First-principles data

| Crystal | Space group | Method | Volume per atom [Å³/atom] |
|---|---|---|---|
| cubic InZn2Sn | Fm-3m, No. 225 | r²SCAN | 21 |